RPBE run on NiBe4Si (space group F-43m, No. 216), point defect Zn_{Be}, 1 in every 16 substituted (remark: doubtful) finished: N(E) within ~0.4 eV of E_F = 0.258 states/eV per atom
DFT-LDA run on Ga3Hf5 (space group P63/mcm, No. 193), point defect Nb_{Hf} (15-fold site), with 10% niobium finished: N(E) within ~0.4 eV of E_F = 0.703 states/eV per atom
DFT-LDA run on Ti3CN2 (space group P-1, No. 2), point defect As_{N} (site 3 of 3), 1 in every 12 substituted finished: N(E) within ~0.4 eV of E_F = 0.359 states/eV per atom
PBE+D3(BJ) run on TaVSe4 (space group P-6m2, No. 187), neutral vanadium on the tantalum site, -0.8% biaxial strain in the (0001) plane, 24-atom supercell finished: N(E) within ~0.4 eV of E_F = 0.540 states/eV per atom, spin polarization near E_F = -13.88 %, net magnetic moment of the simulation cell (spin only) = 4.968 μ_B, highest spin moment of any atom = 0.921 μ_B
TPSS run on ZnPdBe4 (space group F-43m, No. 216) finished: N(E) within ~0.4 eV of E_F = 0.178 states/eV per atom
PBE+rVV10L run on Hg3Li (space group P63/mmc, No. 194), point defect Mg_{Li}, 25% Mg doping, +1.2% biaxial strain in the (0001) plane (remark: doubtful) finished: N(E) within ~0.4 eV of E_F = 0.270 states/eV per atom
DFT (PBE) run on Si2GeC (space group P-4m2, No. 115) finished: N(E) within ~0.4 eV of E_F = 0.193 states/eV per atom
r2SCAN+SOC run on W2NbS3Se3, freestanding sheet finished: N(E) within ~0.4 eV of E_F = 0.326 states/eV per atom